[a collision-limit estimate on ωB97M-V//PBE0-D3(BJ)] gas-phase reaction PtBr4 → PtBr3 + Br (remark: not checked against measurements; the functionals disagree widely; a ground state's spin is unsure): log10 k_∞ (s⁻¹), upper bound, 200 °C = 3.6, log10 k_∞ (s⁻¹), upper bound, 300 °C = 5.9, log10 k_∞ (s⁻¹), upper bound, 400 °C = 7.6
[a collision-limit estimate on ωB97M(2)//PBE0-D3(BJ)] the gas-phase reaction Sc(guan)3 → Sc(guan)2 + guan, guan: N,N'-diisopropyl-2-dimethylamidoguanidinato (remark: not checked against measurements; the functionals disagree widely): log10 k_∞ (s⁻¹), upper bound, 200 °C = -29.2, log10 k_∞ (s⁻¹), upper bound, 300 °C = -20.0, log10 k_∞ (s⁻¹), upper bound, 400 °C = -13.6